Calculated properties

We ran PBE+D3 on B32 InLi and found that its formation enthalpy is -0.31 eV atom⁻¹.